Q: What does Tersoff (force field) give for GeSi in Pmm2, #25 (+2.4% (001) biaxial strain)?
A: The energy difference ΔE with respect to the unstrained lattice is 11.13 meV/atom and the mean in-plane stress σ_∥ (positive = tensile) is 3.400 GPa.

Task: estimate the PET-MAD-S 1.6 (machine-learned potential) result for AlCNbTi in P-3m1, #164 (-0.75% (0001) biaxial strain).
Answer: energy difference ΔE with respect to the unstrained lattice 1.627 meV/atom and mean in-plane stress σ_∥ (positive = tensile) -2.492 GPa

Task: estimate the PBE result for cubic tungstia (-2% [110] uniaxial strain).
Answer: energy difference ΔE with respect to the unstrained lattice 4.092 meV/atom and uniaxial stress (+ tensile, − compressive) -4.708 GPa

Q: What does PET-MAD-S 1.6 (machine-learned potential) give for NbRu₂Si₂Zr in Pm, #6 (+2% strain along the [100] axis, no transverse cell relaxation)?
A: The energy difference ΔE with respect to the unstrained lattice is 5.987 meV/atom and the uniaxial stress (+ tensile, − compressive) is 6.215 GPa.

Task: estimate the PBE result for As₅Ga₄In in Imm2, #44 (+1% (001) biaxial strain).
Answer: energy difference ΔE with respect to the unstrained lattice 1.351 meV/atom and mean in-plane stress σ_∥ (positive = tensile) 0.912 GPa

Task: estimate the SevenNet-l3i5 (machine-learned potential) result for AlLa₂O₆Ru in R-3, #148 (-1.5% strain along the [0001] axis, no transverse cell relaxation).
Answer: energy difference ΔE with respect to the unstrained lattice 1.923 meV/atom and uniaxial stress (+ tensile, − compressive) -3.473 GPa

Task: estimate the PET-OMAD-S (machine-learned potential) result for In in I-43d (-3% biaxial strain in the (001) plane).
Answer: energy difference ΔE with respect to the unstrained lattice 6.499 meV/atom and mean in-plane stress σ_∥ (positive = tensile) -1.247 GPa

Task: estimate the PET-OMat-S (machine-learned potential) result for PtNiGeSi in Pm (+1% biaxial strain in the (100) plane).
Answer: energy difference ΔE with respect to the unstrained lattice 1.459 meV/atom and mean in-plane stress σ_∥ (positive = tensile) 1.587 GPa

Q: What does PBEsol give for AgBiOTe in P4/nmm (+3.38% shear strain between [100] and [001])?
A: The energy difference ΔE with respect to the unstrained lattice is 2.603 meV/atom and the stress in shear is 1.205 GPa.

Q: What does PET-OMAD-S (machine-learned potential) give for TiTaSi4 in P21/m (-1% biaxial strain in the (001) plane)?
A: The energy difference ΔE with respect to the unstrained lattice is 2.064 meV/atom and the mean in-plane stress σ_∥ (positive = tensile) is -2.350 GPa.

Q: What does PBEsol give for AlIrRuTi in P4mm, #99 (-1% [110] uniaxial strain)?
A: The energy difference ΔE with respect to the unstrained lattice is 1.655 meV/atom and the uniaxial stress (+ tensile, − compressive) is -3.438 GPa.

Task: estimate the PBEsol result for Al₂InN₃ in P3m1, #156 (-4.5% (0001) biaxial strain).
Answer: energy difference ΔE with respect to the unstrained lattice 62.96 meV/atom and mean in-plane stress σ_∥ (positive = tensile) -19.73 GPa

Q: What does PBEsol give for B4 magnesium monoxide (-1.6% [1-100] uniaxial strain)?
A: The energy difference ΔE with respect to the unstrained lattice is 1.047 meV/atom and the uniaxial stress (+ tensile, − compressive) is -1.721 GPa.

Q: What does MEAM (force field) give for Fe3CoNi2 in P4/mmm (+2% biaxial strain in the (001) plane, other dimensions held)?
A: The energy difference ΔE with respect to the unstrained lattice is 11.07 meV/atom and the mean in-plane stress σ_∥ (positive = tensile) is 7.343 GPa.

Task: estimate the PET-MAD-S 1.6 (machine-learned potential) result for an isolated sheet of boron nitride (ε_xx = +2.4%, other strain components zero, x ∥ shortest lattice vector).
Answer: energy difference ΔE with respect to the unstrained lattice 12.21 meV/atom and 2D uniaxial stress σ (positive in tension) 5.842 N/m

Task: estimate the PBE result for Al₃Fe₂Ga₃ in P2/m, #10 (+1% (001) biaxial strain).
Answer: energy difference ΔE with respect to the unstrained lattice 1.898 meV/atom and mean in-plane stress σ_∥ (positive = tensile) 1.926 GPa

Q: What does PET-OMat-S (machine-learned potential) give for dipotassium hexafluorotitanate in P-3m1, #164 (under +3% shear between [11-20] and [1-100])?
A: The energy difference ΔE with respect to the unstrained lattice is 0.788 meV/atom and the stress in shear is 0.536 GPa.

Task: estimate the non-SCC DFTB (tight binding) result for low quartz (silicon(IV) oxide) (-1% (0001) biaxial strain).
Answer: energy difference ΔE with respect to the unstrained lattice 0.583 meV/atom and mean in-plane stress σ_∥ (positive = tensile) -0.784 GPa

Task: estimate the MACE-MPA-0 (machine-learned potential) result for Ba₂O₆TaTi in P4/mmm, #123 (+1% (001) biaxial strain).
Answer: energy difference ΔE with respect to the unstrained lattice 2.616 meV/atom and mean in-plane stress σ_∥ (positive = tensile) 2.989 GPa

Task: estimate the MACE-MPA-0 (machine-learned potential) result for AgAlPtRu₂ in I4mm, #107 (+3% [110] uniaxial strain).
Answer: energy difference ΔE with respect to the unstrained lattice 5.976 meV/atom and uniaxial stress (+ tensile, − compressive) 4.097 GPa

Q: What does rigid-ion Morse (force field) give for MgO₈Zn₇ in Cm, #8 (+3% strain along the [100] axis, no transverse cell relaxation)?
A: The energy difference ΔE with respect to the unstrained lattice is 5.730 meV/atom and the uniaxial stress (+ tensile, − compressive) is 5.247 GPa.

Task: estimate the PET-OMAD-S (machine-learned potential) result for WMoO6 in Amm2 (+1.2% shear strain between [100] and [010]).
Answer: energy difference ΔE with respect to the unstrained lattice 0.390 meV/atom and stress in shear 0.723 GPa

Q: What does PBE give for manganese monotelluride in P6₃/mmc, #194 ((0001) plane strained biaxially by +2.4%, remaining dimensions unchanged) (remark: doubtful: it relaxed to a cell whose proportions differ from the given one's by over 8%)?
A: The energy difference ΔE with respect to the unstrained lattice is 9.957 meV/atom and the mean in-plane stress σ_∥ (positive = tensile) is 2.638 GPa.

Q: What does PET-MAD-S 1.6 (machine-learned potential) give for hcp elemental iron in P6₃/mmc, #194 ((0001) plane strained biaxially by +1.5%, remaining dimensions unchanged)?
A: The energy difference ΔE with respect to the unstrained lattice is 8.639 meV/atom and the mean in-plane stress σ_∥ (positive = tensile) is 9.095 GPa.

Q: What does PET-MAD-S 1.6 (machine-learned potential) give for rock-salt TiN in Fm-3m (-1% biaxial strain in the (001) plane)?
A: The energy difference ΔE with respect to the unstrained lattice is 3.790 meV/atom and the mean in-plane stress σ_∥ (positive = tensile) is -6.511 GPa.

Q: What does PET-MAD-S 1.6+D3(BJ) (machine-learned potential) give for Bi₈Te₉ in R-3m, #166 (+2.25% strain along the [11-20] axis, no transverse cell relaxation)?
A: The energy difference ΔE with respect to the unstrained lattice is 3.102 meV/atom and the uniaxial stress (+ tensile, − compressive) is 1.212 GPa.

Q: What does MACE-MPA-0 (machine-learned potential) give for an isolated sheet of SSe₃Zr₂ (+3% in-plane biaxial strain)?
A: The energy difference ΔE with respect to the unstrained lattice is 16.67 meV/atom and the avg. in-plane σ_2D (tension > 0) is 2.023 N/m.

Task: estimate the SevenNet-0 (machine-learned potential) result for FeMnNi₂ in Pmmm, #47 (+2.4% (001) biaxial strain) (remark: not the ground state).
Answer: energy difference ΔE with respect to the unstrained lattice 9.612 meV/atom and mean in-plane stress σ_∥ (positive = tensile) 5.341 GPa

Task: estimate the PBE result for indium gallium zinc oxide in R3m, #160 (+2.4% (0001) biaxial strain).
Answer: energy difference ΔE with respect to the unstrained lattice 9.602 meV/atom and mean in-plane stress σ_∥ (positive = tensile) 5.166 GPa

Q: What does PBE give for IrRuSi₄ in P4/mmm, #123 ((110) plane strained biaxially by +2%, remaining dimensions unchanged) (remark: doubtful)?
A: The energy difference ΔE with respect to the unstrained lattice is 13.18 meV/atom.

Q: What does PET-OMat-S (machine-learned potential) give for wurtzite gallium monophosphide in P6₃mc, #186 (-0.75% (0001) biaxial strain)?
A: The energy difference ΔE with respect to the unstrained lattice is 1.352 meV/atom and the mean in-plane stress σ_∥ (positive = tensile) is -1.389 GPa.

Q: What does PET-OMAD-S (machine-learned potential) give for Ti2SiGe in C2/m (+5.4% shear strain between [001] and [010])?
A: The energy difference ΔE with respect to the unstrained lattice is 8.650 meV/atom and the stress in shear is 3.521 GPa.